Computed values

According to HSE06 on r2SCAN geometries, an O atom (bonded to 1 In and 2 Ga; to 1 In, 2 Ga and 1 Zn without the defect; 3.48 Å from the defect) at interstitial H (charge +1; as a hydroxyl; nearest metals Ga at 2.4 Å, Ga at 2.5 Å, Ga at 2.8 Å, Ga at 2.8 Å and In at 3.2 Å) in amorphous In-Ga-Zn oxide (In:Ga:Zn = 2:3:1) (remark: such values missed their lab check; a learned potential made the glass) has a ¹⁷O QCC (C_Q) of -3.78 MHz.
According to r2SCAN meta-GGA, an O atom (bonded to 1 In, 1 Ga and 1 Zn at 1.83 to 2.10 Å) in amorphous InGaZnO4 of low density (4.75 g/cm³) (defect-free, quenched sample 2) (remark: such values missed their lab check; a learned potential made the glass) has a ¹⁷O QCC (C_Q) of 3.22 MHz and a quadrupolar asymmetry parameter η<sub>Q</sub> of 0.75.
According to r2SCAN with semicore states, an O atom (bonded to 4 In at 2.12 to 2.22 Å) in amorphous ternary oxide containing indium and zinc in a mole ratio of 5 to 1 (quenched, defect-free, sample ID 1) (remark: such values missed their lab check; a learned potential made the glass) has a ¹⁷O QCC (C_Q) of 0.75 MHz.
At the r2SCAN meta-GGA level, an O atom (bonded to 2 In, 1 Ga and 1 Zn; 2.83 Å from the defect) at interstitial H (charge +1; as a hydroxyl; nearest metals In at 2.5 Å, Ga at 2.7 Å, In at 2.7 Å, In at 2.9 Å and Ga at 2.9 Å) in a-In–Ga–Zn–O with cation ratio In:Ga:Zn = 2:1:2 (remark: such values missed their lab check; a learned potential made the glass) shows a ¹⁷O QCC (C_Q) of -2.41 MHz and a quadrupolar asymmetry parameter η<sub>Q</sub> of 0.48.
At the HSE06 on r2SCAN geometries level, an O atom (bonded to 2 In and 2 Zn; 2.39 Å from the defect) at interstitial H (charge -1; as a hydroxyl; nearest metals Ga at 2.4 Å, Zn at 2.5 Å, Zn at 2.5 Å, In at 2.5 Å and Zn at 2.6 Å) in amorphous In-Ga-Zn oxide (In:Ga:Zn = 2:1:3) (remark: such values missed their lab check; a learned potential made the glass; it may ionize in a larger cell; metals trap two of the electrons, and in HSE06 such forms are almost never as stable as charge +1; includes a lasting rearrangement of the glass) shows a ¹⁷O QCC (C_Q) of 3.36 MHz.
According to r2SCAN meta-GGA, an O atom (bonded to 2 In and 2 Zn; 2.75 Å from the defect) at an O vacancy holding one H (charge -1; as H on metal; the missing O was bonded to 2 In and 2 Zn; nearest metals Zn at 1.8 Å, In at 2.0 Å, In at 2.3 Å, Zn at 2.4 Å and Zn at 3.3 Å) in amorphous ternary oxide containing indium and zinc in a mole ratio of 1 to 3 (remark: such values missed their lab check; a learned potential made the glass; it may ionize in a larger cell; metals trap two of the electrons, and in HSE06 such forms are almost never as stable as charge +1) has a ¹⁷O QCC (C_Q) of 1.27 MHz and a quadrupolar asymmetry parameter η<sub>Q</sub> of 0.71.
At the r2SCAN meta-GGA level, an O atom (bonded to 2 In and 1 Ga; to 3 In and 1 Ga without the defect; 3.19 Å from the defect) at interstitial H (charge -1; as H on metal; nearest metals In at 1.8 Å, In at 2.5 Å, In at 2.9 Å, Zn at 3.3 Å and Zn at 3.5 Å) in amorphous In-Ga-Zn oxide (In:Ga:Zn = 4:1:1) (remark: such values missed their lab check; a learned potential made the glass; usually not the lowest form at this charge; includes a lasting rearrangement of the glass) shows a ¹⁷O QCC (C_Q) of 3.69 MHz and a quadrupolar asymmetry parameter η<sub>Q</sub> of 0.32.
According to HSE06 on r2SCAN geometries, an O atom (bonded to 4 In; 2.87 Å from the defect) at interstitial H (charge +1; as a hydroxyl; nearest metals Zn at 2.2 Å, In at 2.6 Å, In at 2.7 Å, In at 2.8 Å and In at 2.9 Å) in a-In–Ga–Zn–O with cation ratio In:Ga:Zn = 10:1:1 (remark: such values missed their lab check; a learned potential made the glass) has a ¹⁷O QCC (C_Q) of 3.67 MHz.
At the r2SCAN meta-GGA level, an O atom (bonded to 2 In and 1 Zn; to 3 In and 1 Zn without the defect; 3.02 Å from the defect) at an O vacancy holding one H (charge -1; as H on metal; the missing O was bonded to 3 In and 1 Ga; nearest metals Ga at 1.7 Å, In at 2.4 Å, In at 2.6 Å, In at 2.9 Å and In at 3.4 Å) in a-In–Ga–Zn–O with cation ratio In:Ga:Zn = 3:1:1 (remark: such values missed their lab check; a learned potential made the glass; it may ionize in a larger cell; metals trap two of the electrons, and in HSE06 such forms are almost never as stable as charge +1; includes a lasting rearrangement of the glass) shows a ¹⁷O QCC (C_Q) of 5.80 MHz and a quadrupolar asymmetry parameter η<sub>Q</sub> of 0.77.
According to r2SCAN meta-GGA, an O atom (bonded to 2 In and 2 Ga at 1.80 to 2.29 Å) in a-In–Ga–Zn–O with cation ratio In:Ga:Zn = 2:2:1 (quenched, defect-free, sample ID 4) (remark: such values missed their lab check; a learned potential made the glass) has a ¹⁷O QCC (C_Q) of -3.71 MHz and a quadrupolar asymmetry parameter η<sub>Q</sub> of 0.58.
At the r2SCAN meta-GGA level, an O atom (bonded to 3 In and 1 Zn; 2.73 Å from the defect) at an O vacancy holding two H (charge +2; as one H on metal and a hydroxyl; the missing O was bonded to 3 In and 1 Zn; nearest metals In at 2.1 Å, In at 2.1 Å, In at 2.6 Å, Zn at 2.7 Å and In at 3.6 Å) in amorphous In-Ga-Zn oxide (In:Ga:Zn = 5:1:3) (remark: such values missed their lab check; a learned potential made the glass; includes a lasting rearrangement of the glass) shows a ¹⁷O QCC (C_Q) of 3.61 MHz and a quadrupolar asymmetry parameter η<sub>Q</sub> of 0.70.
According to r2SCAN meta-GGA, an O atom (bonded to 1 In, 1 Ga and 2 Zn; 2.42 Å from the defect) at an O vacancy (charge +2; the missing O was bonded to 2 In and 2 Zn; nearest metals Zn at 2.3 Å, In at 2.4 Å, Zn at 2.5 Å, In at 2.6 Å and Zn at 3.0 Å) in amorphous In-Ga-Zn oxide (In:Ga:Zn = 5:1:6) (remark: such values missed their lab check; a learned potential made the glass; the sign means little, as η is near 1) has a ¹⁷O QCC (C_Q) of 2.55 MHz and a quadrupolar asymmetry parameter η<sub>Q</sub> of 0.96.
At the LAK on r2SCAN geometries level, an O atom (bonded to 1 In, 1 Ga and 1 Zn; 2.81 Å from the defect) at an O vacancy holding one H (charge -1; as H on metal; the missing O was bonded to 1 In, 2 Ga and 1 Zn; nearest metals Zn at 1.8 Å, In at 2.2 Å, Ga at 2.4 Å, Ga at 3.1 Å and Zn at 3.4 Å) in a-In–Ga–Zn–O with cation ratio In:Ga:Zn = 1:2:1 (remark: such values missed their lab check; a learned potential made the glass; it may ionize in a larger cell; metals trap two of the electrons, and in HSE06 such forms are almost never as stable as charge +1) shows a ¹⁷O QCC (C_Q) of 4.72 MHz.
At the HSE06 on r2SCAN geometries level, an O atom (bonded to 1 In, 1 Ga and 1 Zn; 3.04 Å from the defect) at an O vacancy holding one H (charge +1; as H on metal; the missing O was bonded to 1 Ga and 2 Zn; nearest metals Ga at 1.9 Å, Zn at 2.0 Å, Zn at 2.8 Å, Zn at 3.0 Å and Zn at 3.3 Å) in amorphous In-Ga-Zn oxide (In:Ga:Zn = 2:1:1) (remark: such values missed their lab check; a learned potential made the glass; the sign means little, as η is near 1) shows a ¹⁷O QCC (C_Q) of 3.97 MHz.
At the LAK on r2SCAN geometries level, an O atom (bonded to 1 Ga and 3 Zn; 3.96 Å from the defect) at interstitial H (charge +1; as a hydroxyl; nearest metals Ga at 2.3 Å, Zn at 2.4 Å, Zn at 2.5 Å, Zn at 2.6 Å and In at 3.1 Å) in a-In–Ga–Zn–O with cation ratio In:Ga:Zn = 1:1:2 (remark: such values missed their lab check; a learned potential made the glass) shows a ¹⁷O QCC (C_Q) of 1.11 MHz.
According to r2SCAN meta-GGA, an O atom (bonded to 1 In and 2 Ga; 3.74 Å from the defect) at interstitial H (charge -1; as a hydroxyl; nearest metals Ga at 2.5 Å, Ga at 2.5 Å, Ga at 2.5 Å, In at 2.5 Å and Ga at 3.1 Å) in amorphous ternary oxide containing indium and gallium in a mole ratio of 1 to 1 (remark: such values missed their lab check; a learned potential made the glass; metals trap two of the electrons, and in HSE06 such forms are almost never as stable as charge +1; includes a lasting rearrangement of the glass) has a ¹⁷O QCC (C_Q) of 5.98 MHz and a quadrupolar asymmetry parameter η<sub>Q</sub> of 0.54.
At the HSE06 on r2SCAN geometries level, an O atom (bonded to 1 In and 2 Zn at 1.90 to 2.11 Å) in amorphous ternary oxide containing indium and zinc in a mole ratio of 1 to 1 (quenched, defect-free, sample ID 3) (remark: such values missed their lab check; a learned potential made the glass) shows a ¹⁷O QCC (C_Q) of 2.26 MHz.
At the r2SCAN with semicore states level, an O atom (bonded to 4 Zn at 1.92 to 2.06 Å) in a-In–Ga–Zn–O with cation ratio In:Ga:Zn = 1:1:4 (quenched, defect-free, sample ID 4) (remark: such values missed their lab check; a learned potential made the glass) shows a ¹⁷O QCC (C_Q) of -2.13 MHz.
According to r2SCAN meta-GGA, an O atom (bonded to 2 In and 2 Zn at 2.02 to 2.39 Å) in a-In–Ga–Zn–O with cation ratio In:Ga:Zn = 3:1:2 (quenched, defect-free, sample ID 5) (remark: such values missed their lab check; a learned potential made the glass) has a ¹⁷O QCC (C_Q) of 4.36 MHz and a quadrupolar asymmetry parameter η<sub>Q</sub> of 0.75.
According to r2SCAN meta-GGA, an O atom (bonded to 4 In; 3.20 Å from the defect) at an O vacancy (charge +2; the missing O was bonded to 4 In; nearest metals In at 2.2 Å, In at 2.5 Å, In at 2.9 Å, In at 3.0 Å and In at 3.6 Å) in amorphous In2O3 (remark: such values missed their lab check; a learned potential made the glass) has a ¹⁷O QCC (C_Q) of 2.89 MHz and a quadrupolar asymmetry parameter η<sub>Q</sub> of 0.43.
At the HSE06 on r2SCAN geometries level, an O atom (bonded to 3 Ga and 1 Zn; to 1 Ga and 3 Zn without the defect; 2.38 Å from the defect) at an O vacancy holding one H (charge -1; as H on metal; the missing O was bonded to 2 Ga and 1 Zn; nearest metals Ga at 1.7 Å, Zn at 1.8 Å, Ga at 2.5 Å, Zn at 3.1 Å and Zn at 3.3 Å) in amorphous ternary oxide containing gallium and zinc in a mole ratio of 1 to 5 (remark: such values missed their lab check; a learned potential made the glass; metals trap two of the electrons, and in HSE06 such forms are almost never as stable as charge +1) shows a ¹⁷O QCC (C_Q) of 2.62 MHz.
According to LAK on r2SCAN geometries, an O atom (bonded to 1 In, 1 Ga and 2 Zn; 2.96 Å from the defect) at interstitial H (charge +1; as a hydroxyl; nearest metals Zn at 2.5 Å, In at 2.7 Å, Zn at 2.8 Å, Ga at 3.0 Å and Zn at 3.0 Å) in amorphous In-Ga-Zn oxide (In:Ga:Zn = 1:3:2) (remark: such values missed their lab check; a learned potential made the glass) has a ¹⁷O QCC (C_Q) of -4.25 MHz.
According to r2SCAN meta-GGA, an O atom (bonded to 1 In, 1 Ga and 2 Zn; 2.56 Å from the defect) at an O vacancy holding one H (charge -1; as H on metal; the missing O was bonded to 1 Ga and 2 Zn; nearest metals Ga at 1.5 Å, Zn at 1.7 Å, Zn at 1.8 Å, Zn at 2.7 Å and Ga at 3.3 Å) in amorphous In-Ga-Zn oxide (In:Ga:Zn = 1:3:6) (remark: such values missed their lab check; a learned potential made the glass; metals trap two of the electrons, and in HSE06 such forms are almost never as stable as charge +1) has a ¹⁷O QCC (C_Q) of -2.60 MHz and a quadrupolar asymmetry parameter η<sub>Q</sub> of 0.46.
According to r2SCAN meta-GGA, an O atom (bonded to 1 Ga and 2 Zn; 3.62 Å from the defect) at an O vacancy (charge +2; the missing O was bonded to 4 Zn; nearest metals Zn at 2.2 Å, Zn at 2.6 Å, Zn at 3.0 Å, Ga at 3.1 Å and Zn at 3.2 Å) in amorphous ternary oxide containing gallium and zinc in a mole ratio of 1 to 2 (remark: such values missed their lab check; a learned potential made the glass) has a ¹⁷O QCC (C_Q) of 4.40 MHz and a quadrupolar asymmetry parameter η<sub>Q</sub> of 0.87.